Simulation summary

Within r2SCAN meta-GGA, Cu2AlBS4 (space group P1, #1) is found to have a directional harmonic mean hole mass ⟨1/m_h*⟩⁻¹ of 0.760 m0, a median of the energy distribution of optical transitions of 5.871 eV and a configurational energy (I-4 ordering taken as zero) of 61.98 meV/atom. Within DFT-LDA, CdPbSSe (space group R3m, #160) is found to have a directional harmonic mean hole mass ⟨1/m_h*⟩⁻¹ of 0.396 m0. C12H12Cl4N2Ni (space group P-1) was studied in DFT (PBEsol) (remark: doubtful), where its directional harmonic mean hole mass ⟨1/m_h*⟩⁻¹ equals 4.262 m0. HfO2 (space group Pa-3) was studied in DFT (PBEsol) (remark: doubtful: two programs disagree under PBEsol), where its directional harmonic mean hole mass ⟨1/m_h*⟩⁻¹ equals 2.188 m0. Within rVV10, C4H8N2O2Se (space group P-1, #2) (+3% uniaxial deformation along [010], cell otherwise fixed) (remark: doubtful) is found to have a directional harmonic mean hole mass ⟨1/m_h*⟩⁻¹ of 3.799 m0. Ga2CS (space group I-42d, #122) was studied in DFT-LDA, where its directional harmonic mean hole mass ⟨1/m_h*⟩⁻¹ equals 0.321 m0. Ba2BiTaO6 (space group R-3, #148) was studied in DFT-LDA (remark: doubtful), where its directional harmonic mean hole mass ⟨1/m_h*⟩⁻¹ equals 0.400 m0. Within DFT-LDA, a 2D sheet of ordered PbSe0.5Te0.5 is found to have a directional harmonic mean hole mass ⟨1/m_h*⟩⁻¹ of 0.130 m0. Within AM05, LiLuO2 (space group I41/amd, #141) (+1.5% (110) biaxial strain, out-of-plane dimension fixed) is found to have a directional harmonic mean hole mass ⟨1/m_h*⟩⁻¹ of 0.967 m0, an E_strained − E_unstrained of 4.664 meV/atom and an average in-plane normal stress (+ tensile, − compressive) of 3.664 GPa. Within HISS, cesium manganese bromide (space group P63/mmc, #194) (biaxial ε_∥ = +1%, (0001) plane) (remark: not the ground state; doubtful) is found to have a directional harmonic mean hole mass ⟨1/m_h*⟩⁻¹ of 0.990 m0. barium orthogermanate (space group Ama2, #40) was studied in r2SCAN meta-GGA (remark: doubtful), where its directional harmonic mean hole mass ⟨1/m_h*⟩⁻¹ equals 2.332 m0. Within optB88-vdW, lead(II,IV) oxide (space group Pbam, #55) is found to have a directional harmonic mean hole mass ⟨1/m_h*⟩⁻¹ of 0.750 m0. Within LAK, BaHfAs2O8 (space group C2/m, #12) (remark: doubtful) is found to have a directional harmonic mean hole mass ⟨1/m_h*⟩⁻¹ of 3.703 m0. C14H12O8S4 (space group P-1) (+2% biaxial strain in the (001) plane) was studied in rVV10, where its directional harmonic mean hole mass ⟨1/m_h*⟩⁻¹ equals 2.241 m0. monoclinic gallium(III) sulfide ([001]–[010] shear strain: +2.25%) was studied in DFT-LDA, where its directional harmonic mean hole mass ⟨1/m_h*⟩⁻¹ equals 0.773 m0. Within r2SCAN meta-GGA, C10H8Br2Cl2P2Pt (space group P-1, #2) (remark: doubtful) is found to have a directional harmonic mean hole mass ⟨1/m_h*⟩⁻¹ of 5.500 m0.